Computed values

* Sb2Se3S [Cm]: MS1 (remark: doubtful: it includes the strain energy of another functional's geometry) formation energy referenced to the C2/m phases of SbSe2 and SbS2 -4.181 meV per atom